r²SCAN+rVV10 run on Tl₂Zr₂SnSe₆ (thallium zirconium tin selenide) (C2/m) finished: nearest neighbours (Zr–Se) = 2.70 Å, nearest neighbours (Sn–Se) = 2.92 Å, nearest neighbours (Tl–Se) = 3.20 Å